| formula | space group | method | remark | result |
|---|---|---|---|---|
| lanthanum sulfobromide | P2<sub>1</sub>/c, #14 | r2SCAN+rVV10 | - | bromine 4p band centre (filled states only, valence band top at zero) -2.26 eV |
| CuPO3F·2H2O | P21/c | r2SCAN+rVV10 shifted to the HSE06 gap | - | direct optical absorption onset E<sub>onset</sub> at 1 μm⁻¹ 4.40 eV; calculated offset of the absorption onset above the band gap 0.04 eV; direct optical absorption onset E<sub>onset</sub> at 10 μm⁻¹ 4.46 eV; α at 589 nm (direct transitions only) 0.00 per μm; limiting efficiency of a 0.5-micrometre-thick solar cell based on the direct absorption spectrum 0.0 % |
| Co<sub>3</sub>Fe | Pm-3m, #221 | DFT (r2SCAN) | - | CIELAB lightness L* 84; CIELAB red-green coordinate a* -1; CIE b* 7; chroma C* 7 |
| Ca<sub>7</sub>GeN<sub>6</sub> | Pbcn, #60 | DFT (r2SCAN) | - | bulk modulus B 84 GPa |
| CuGeIrRh | F-43m, #216 | DFT (r2SCAN) | - | unscreened intraband plasma energy 5.70 eV; lowest volume plasmon energy E<sub>p</sub> 20.45 eV; plasmonic FOM (−Re ε/Im ε) at 633 nm 0.16; α<sub>s</sub> (opaque sample) 43 %; VLT (10 nm film) 26 %; mean interband ε″ (800–2500 nm) 21 |
| La<sub>4</sub>Rh<sub>3</sub> | R-3m, #166 | DFT (r2SCAN) | - | ρ × λ (worst axis) 37.7 ×10⁻¹⁶ Ω m² |
| Sr3Al5 | P63/mmc | DFT (r2SCAN) | - | Sr 4d projected DOS at the Fermi level (states/eV per Sr atom) 0.33; Al 3p projected DOS at the Fermi level (states/eV per Al atom) 0.30 |
| CoHLiO<sub>5</sub>S | P2<sub>1</sub>/c, #14 | r2SCAN+U | - | effective electron mass in the b direction 48 mₑ |
| AgCu<sub>7</sub> | Cmmm, #65 | DFT (r2SCAN) | - | absorption cross section per unit volume of a small sphere in water from 400 to 700 nm 28 μm²/μm³; absorption cross section per unit volume of a small sphere in water from 700 to 1350 nm 0.97 μm²/μm³ |
| LaMg<sub>3</sub>Rh | P2<sub>1</sub>/m, #11 | DFT (r2SCAN) | - | C<sub>44</sub> 12.5 GPa; C<sub>55</sub> 17.2 GPa; C<sub>66</sub> 23.3 GPa; C<sub>15</sub> 3.3 GPa; C<sub>25</sub> -1.2 GPa; C<sub>35</sub> -5.4 GPa |
| C16H10Br2F4N6O2 | P-1 | r2SCAN+rVV10 | - | bulk modulus B 15 GPa |
| Hf<sub>2</sub>InN | R3m, #160 | DFT (r2SCAN) | - | absorption cross section per unit volume of a small sphere in water from 400 to 700 nm 14 μm²/μm³; absorption cross section per unit volume of a small sphere in water from 700 to 1350 nm 5.0 μm²/μm³ |
| AsSeSn<sub>4</sub>Te<sub>2</sub> | P2/m, #10 | r2SCAN+rVV10 | - | CIELAB lightness L* 88; CIELAB red-green coordinate a* 1; CIE b* 2; chroma C* 2 |
| AuCoSb<sub>2</sub> | P-3m1, #164 | DFT (r2SCAN) | - | size of the spin moment per cobalt atom with spin-orbit interaction included 0.62 μ_B; total spin mag. moment incl. SO coupling 0.60 μB per formula unit |
| CaCuO<sub>3</sub>Sr | Imm2, #44 | DFT (r2SCAN) | - | T<sub>MFA</sub> 469 K; paramagnetic Curie–Weiss temperature -355 K; energy width of the spin-wave spectrum 475 meV; highest magnon speed 280 km s⁻¹ |
| MnO<sub>6</sub>ScTl<sub>2</sub> | P1, #1 | DFT (r2SCAN) | - | effective mass of electrons at an angle of 7° to [111] 0.41 mₑ; effective mass of electrons at an angle of 6° to [10−1] 0.42 mₑ; effective mass of electrons at an angle of 18° to [1−11] 0.62 mₑ |
| La<sub>5</sub>Pb<sub>3</sub>Sb | P6<sub>3</sub>/mcm, #193 | DFT (r2SCAN) | - | La 5d orbital occupancy per atom 2.0; mean energy of the filled lanthanum 5d states measured from the Fermi level -1.73 eV; La 4f orbital occupancy per atom 0.1; mean energy of the filled lanthanum 4f states measured from the Fermi level -1.10 eV; Pb 6s orbital occupancy per atom 1.5; mean energy of the filled lead 6s states measured from the Fermi level -8.23 eV |
| AgAlAu<sub>4</sub>Sc<sub>2</sub> | R-3m, #166 | DFT (r2SCAN) | - | mean net atomic charge of Sc from Bader analysis 1.68 e; mean net atomic charge of Ag from Bader analysis -0.08 e; mean net atomic charge of Au from Bader analysis -1.23 e; mean net atomic charge of Al from Bader analysis 1.63 e |
| hexagonal perovskite Ba<sub>3</sub>CaO<sub>9</sub>Ru<sub>2</sub> | - | DFT (r2SCAN) | - | separation of the two highest valence bands in the VBM spin channel 0.00 eV |
| Cs<sub>3</sub>NpSc<sub>3</sub>Se<sub>8</sub> | R-3m, #166 | r2SCAN+rVV10 | - | electron band mass 4.30 mₑ |
| Ca<sub>3</sub>P<sub>4</sub>Zn<sub>2</sub> | C2/m, #12 | DFT (r2SCAN) | - | B/G 1.58; longitudinal acoustic velocity 5.95 km s⁻¹; transverse speed of sound 3.48 km s⁻¹; v<sub>m</sub> 3.86 km s⁻¹; θ<sub>Debye</sub> 421 K; κ<sub>ph</sub>,min 0.97 W/(m K) |
| Fe<sub>9</sub>YZr<sub>2</sub> | R-3m, #166 | DFT (r2SCAN) | - | nearest-neighbour Fe–Fe distance 2.47 angstrom; minimum zirconium–iron bond distance d<sub>min</sub> 2.89 angstrom; minimum yttrium–iron bond distance d<sub>min</sub> 2.91 angstrom |
| Cu<sub>4</sub>Y<sub>3</sub>Zr | P4/mmm, #123 | DFT (r2SCAN) | - | calculated band-gap energy 0.00 eV |
| B<sub>4</sub>EuOs<sub>4</sub> | P4<sub>2</sub>/n, #86 | DFT (r2SCAN) | metallic, and in good metals electrons carry most of the heat | B/G 2.33; longitudinal acoustic velocity 5.43 km s⁻¹; transverse speed of sound 2.84 km s⁻¹; v<sub>m</sub> 3.17 km s⁻¹; θ<sub>Debye</sub> 405 K; κ<sub>ph</sub>,min 1.1 W/(m K) |
| As<sub>3</sub>CaCo<sub>5</sub> | Cmcm, #63 | DFT (r2SCAN) | - | Ca 3d projected DOS at the Fermi level (states/eV per Ca atom) 0.12; Co 3d projected DOS at the Fermi level (states/eV per Co atom) 0.51; As 4s projected DOS at the Fermi level (states/eV per As atom) 0.012; As 4p projected DOS at the Fermi level (states/eV per As atom) 0.13 |
| Co<sub>2</sub>IO<sub>6</sub> | P2/m, #10 | r2SCAN+U | - | separation of the two highest valence bands in the VBM spin channel 0.04 eV |
| CuScSnSe3 | P21/m | DFT (r2SCAN) | - | minimum copper–selenium bond distance d<sub>min</sub> 2.41 angstrom; minimum scandium–selenium bond distance d<sub>min</sub> 2.74 angstrom; minimum tin–selenium bond distance d<sub>min</sub> 2.81 angstrom |
| LaYNi | P21/m | DFT (r2SCAN) | - | 450 nm reflectance 50 %; 550 nm reflectance 53 %; 633 nm reflectance 54 %; 650 nm reflectance 54 % |
| Au<sub>2</sub>Cu<sub>3</sub>La | P6/mmm, #191 | DFT (r2SCAN) | - | real part of the dielectric function at 633 nm -4.7; imaginary dielectric function ε<sub>2</sub>(633 nm) 9.4 |
| Li2AcPuF8 | I-4 | r2SCAN+U | - | Pu local moment 4.47 μ_B |
| magnesium metal | P6<sub>3</sub>/mmc, #194 | DFT (r2SCAN) | - | electronic DOS at the Fermi energy 0.44 per eV per atom |
| La<sub>7</sub>N<sub>2</sub>Sn<sub>3</sub> | Cmmm, #65 | DFT (r2SCAN) | - | unscreened intraband plasma energy 2.72 eV; minimum principal-axis bare plasma energy ħω_p,min 2.34 eV; lowest volume plasmon energy E<sub>p</sub> 11.70 eV; α<sub>s</sub> (opaque sample) 50 %; VLT (10 nm film) 30 %; hyperbolic window width 0.00 eV |